rVV10 predicts that ordered Pt4Sn0.5Ge0.5 [C2/m] (remark: doubtful: it includes the strain energy of another functional's geometry) has an E_f of -0.12 eV atom⁻¹.
GGA-PBEsol predicts that ZnCu2Cl4 [I-42m] (at 16 GPa) has a lowest optical-branch frequency at the BZ center (negative for an imaginary mode) of 20.02 cm^-1, a ⟨ε∞⟩ of 4.955, an isotropically averaged refractive index n(λ → ∞) of 2.226 and an optical birefringence (extraordinary minus ordinary) of -0.012.
GGA-PBEsol predicts that ordered Zn0.4Cd0.6S0.2Se0.8 [Imm2] (remark: doubtful) has a ⟨ε∞⟩ of 7.527 and an isotropically averaged refractive index n(λ → ∞) of 2.744.
HSE06 predicts that Pd5LaP [P4/mmm] has a D(E) averaged from about 0.2 eV below to about 0.2 eV above EF of 0.371 states/eV per atom, a shear modulus (VRH average) of 27.62 GPa, a polycrystalline Young's modulus (Hill) of 77.57 GPa, an elastic stiffness coefficient c11 of 182.9 GPa, an elastic stiffness coefficient c12 of 138.6 GPa and an elastic stiffness coefficient c13 of 92.68 GPa.
PET-OMat-S (machine-learned potential) gives NiPt2Pd [P4/mmm] a V/N of 14.3 Å³/atom.
r2SCAN+D3(BJ) predicts that AlTe (aluminium monotelluride) [R-3m] (remark: doubtful: two programs disagree under rev-vdW-DF2) has an orientation-averaged phonon thermal conductivity at 300 K of 12.01 W/(m·K), a lattice thermal conductivity perpendicular to the c axis at 300 K of 17.27 W/(m·K) and a mean κ_lat of the monoisotopic crystal at T = 300 K of 12.94 W/(m·K).
GGA-PBEsol gives GaPt2TiLa [I-4m2] a D(E) averaged from about 0.2 eV below to about 0.2 eV above EF of 0.886 states/eV per atom, a shear modulus (VRH average) of 28.24 GPa, a polycrystalline Young's modulus (Hill) of 79.19 GPa, an elastic stiffness coefficient c11 of 159.4 GPa, an elastic stiffness coefficient c12 of 114.2 GPa and an elastic stiffness coefficient c13 of 119.7 GPa.
r²SCAN predicts that GaCdAsSe [R3m] has a directional harmonic mean hole mass ⟨1/mh*⟩⁻¹ of 0.105 m_e.
optB88-vdW predicts that YZrSb [P4/nmm] has a computed band gap Eg of 0.00 eV.
GGA-PBEsol predicts that InTlSeCl6 [I-4] (-2.4% uniaxial deformation along [001]) has a V/N of 25.5 Å³/atom.
SevenNet-0 (machine-learned potential) gives Ti2RhAl8 [P4/mmm] a lowest optical-branch frequency at the BZ center (negative for an imaginary mode) of 75.51 cm^-1.
rVV10 gives H2HgNCl [Pmma] (-1% uniaxial strain along [010]) a computed smallest direct gap of 2.380 eV.
r2SCAN-L gives Ag3Ti [P63/mmc] (under biaxial strain of -2% in the (0001) plane) (remark: doubtful) a mean in-plane stress σ∥ (positive = tensile) of -4.433 GPa.
PET-OMAD-S (machine-learned potential) predicts that CdCu2GeTe2Se2 [C2] has a V/N of 25.2 Å³/atom.
r²SCAN predicts that GaPO2Se2 [P1] has a calculated density of 3.772 g/cm³, a mean distance to the closest neighbouring atom of 1.819 Å, a lattice constant a of 5.081 Å, a lattice constant b of 5.557 Å, a cell length c of 5.673 Å and an average O-site bond length (2 nearest neighbors) of 1.708 Å.
r²SCAN gives Hg4Mg2TeSe5 [Cm] a V/N of 29.4 Å³/atom.
MACE-MPA-0 (machine-learned potential) predicts that antiperovskite SnSr3O [Pm-3m] (under biaxial strain of -1.2% in the (001) plane) has a V/N of 27.0 Å³/atom.
HSE06 gives Ca4Mg [I4/m] a lowest optical-branch frequency at the BZ center (negative for an imaginary mode) of 83.52 cm^-1.
GGA-PBEsol predicts that Ag2HfP2 [P-3m1] (remark: without LO-TO splitting) has a highest-frequency Γ mode without LO–TO splitting of 297 cm^-1.
r²SCAN gives Al3Co3VNb2Li3 [Imm2] a highest zone-center phonon frequency of the computed cell of 542.1 cm^-1 and a mixing energy relative to LiNbCoAl and LiVCoAl in the F-43m structure of 8.835 meV per atom.
HSE06 gives Na4Be4AsP3 [Imm2] (remark: doubtful) a CBM effective mass of 0.53 m_e.
GGA-PBEsol predicts that Mg2CaP2O8 [P-3] has a lowest optical-branch frequency at the BZ center (negative for an imaginary mode) of 80.16 cm^-1, a ⟨ε∞⟩ of 2.539, an isotropically averaged refractive index n(λ → ∞) of 1.593 and an optical birefringence (extraordinary minus ordinary) of 0.002.
r²SCAN predicts that Ag2BeBr4 [I-42m] has an E_f of -0.84 eV atom⁻¹.
HSE12s predicts that Zr2S [P-3m1] has a D(E) averaged from about 0.2 eV below to about 0.2 eV above EF of 0.281 states/eV per atom and a mean Fermi velocity ⟨vF⟩ of 4.983 10⁵ m/s.